Crystal	Space group	System	Functional	Result
CoMn7	Fm-3m	on the lattice of CoNi7	HSE12	calculated band-gap energy 0.0 eV
Mn1 Rh2 Ta1	P4/mmm, #123	-	PBEsol	average volume per atom 14 Å3/atom
NbTiMo4	Cmm2	-	HSE06	average volume per atom 16 Å3/atom
Cl6 K1 Mg1 Sb1	P312, #149	-	HSE06	calculated band-gap energy 4.3 eV